Simulation summary

LiPd (space group P-6m2), (11-20) slab, film thickness 5.5 Å | GGA-PBE | work function φ 3.6 eV
SrAg₂, (110) film, around 8 angstroms thick, outermost silver swapped out for aluminum | GGA-PBE | work function φ 3.2 eV
hexagonal close-packed Pb, (10-10) slab, film thickness 14.9 Å | r2SCAN meta-GGA | work function φ 3.8 eV [measured: Pb (Fm-3m): work function 4.14 eV (photoelectric)]
IrPt, (010) film, around 8 angstroms thick, outermost iridium swapped out for silver | r2SCAN meta-GGA | work function φ 4.9 eV
MnFeCo (space group Fmm2), (100) surface, 4.1 Å film | GGA-PBEsol | work function φ 4.1 eV
PtAl (space group P4/mmm), (110) surface, 4.5 Å film | DFT-LDA | work function φ 5.2 eV
CaGeSi (space group R3m), (11-20) slab, film thickness 11.8 Å | GGA-PBE | work function φ 3.1 eV
ScNbSe₂Te₂ (space group Pmn2₁), sheet, 2-layer slab | PBE+D3(BJ) (remark: doubtful) | work function φ 5.0 eV
ordered Ga₀.₅Al₀.₅ (space group Aem2), (100) slab, film thickness 18.3 Å | DFT-LDA | work function φ 4.2 eV
ordered Ta₀.₅Nb₀.₅C (space group C2/m), (010) slab, film thickness 4.7 Å | r2SCAN meta-GGA | work function φ 4.0 eV
Ba₃Al₃SiGe₂ (space group R32), (10-10) slab, film thickness 6.6 Å | GGA-PBEsol | work function φ 2.8 eV
W, (110) film, thickness ≈ 9 Å | r2SCAN meta-GGA | work function φ 4.9 eV
B2 SiRu, (110) slab, film thickness 6.2 Å | GGA-PBEsol | work function φ 5.0 eV
CoNiAl2 (space group P4/mmm), (110) surface, 4.1 Å film | GGA-PBE | work function φ 4.8 eV
L12-ordered PtFe₃, (111) slab, film thickness 6.5 Å | GGA-PBE | work function φ 4.8 eV
ZrSi, (010) film, thickness ≈ 8 Å | WC | work function φ 3.6 eV
GaAl2 (space group C2/c), (001) surface, 11.5 Å film | DFT-LDA | work function φ 4.3 eV
ScAu₂ (space group I4/mmm), (100) slab, film thickness 7.0 Å | GGA-PBE | work function φ 3.5 eV
Cu₂Al₃ (space group P-3m1), (10-10) slab, film thickness 3.6 Å | DFT-LDA | work function φ 4.5 eV
W₃NbSe₂Te₆ (space group Pm), sheet, thickness 1 layer | DFT-LDA (remark: doubtful) | work function φ 4.6 eV
Cr (space group Im-3m), (111) slab, film thickness 8.9 Å | WC | work function φ 4.2 eV [measured: Cr (α, bcc, Im-3m): work function 4.5 eV]
FeCo2, (0001) film, about 12 Å thick ({111} on the underlying cubic axes) | RPBE | work function φ 4.8 eV
TaVNbWO₈ (space group Imm2), (100) slab, film thickness 10.0 Å | GGA-PBE | work function φ 3.9 eV
PdNiGe (space group P4/nmm), (001) slab, film thickness 18.9 Å | r2SCAN meta-GGA | work function φ 4.3 eV